rev-vdW-DF2 run on BTe (P-3m1) finished: optical absorption threshold at 10 per micron = 2.608 eV, reflectivity R(λ = 589 nm) = 33.90 %, refractive index n (λ = 589 nm) = 3.788, extinction coefficient κ (λ = 589 nm) = 0.000, refractive index n (λ = 193 nm) = 1.422, extinction coefficient κ (λ = 193 nm) = 2.625
PBEsol+DMFT run on Co2FeIr12 (I4/m) finished: largest screened d-shell local moment in the paramagnetic phase = 1.661 μ_B, maximum instantaneous local moment of a d shell = 2.348 μ_B, ratio of the quasiparticle effective mass to the band mass = 1.607
HLE16 run on ZnCdNa2F6 (Fm-3m) (remark: doubtful) finished: hole effective mass m_h* harmonically averaged over directions = 1.309 m0
vdW-DF3-opt2 run on BiH3 (Ama2) finished: volume per atom = 18 Å³ per atom
DFT-PBEsol run on GaYO3 (Pm-3m) (remark: without LO-TO splitting) finished: highest-frequency Γ mode without LO–TO splitting = 745 cm⁻¹
DFT-PBEsol run on Mg3HgSe3Te (P3m1) finished: formation energy per atom = -0.9 eV per atom
SevenNet-l3i5 (machine-learned potential) run on Au2ScO4 (I41/a) finished: Hill-averaged shear modulus G_H = 46.81 GPa, Hill-averaged Young's modulus = 127.4 GPa, elastic constant C11 = 242.2 GPa, elastic constant C12 = 119.1 GPa, elastic constant C13 = 110.1 GPa, elastic constant C33 = 216.8 GPa
DFT-HSE06 run on Al2Ga3Zr3 (Pmmm), ε_biax = +0.75% in the (100) plane finished: calculated bandgap = 0.0 eV